In3Ga3AsP5 (Pm) by r²SCANh -> energy of mixing from InGaP2 and InGaAs2 in the Cmmm structure 1.802 meV/atom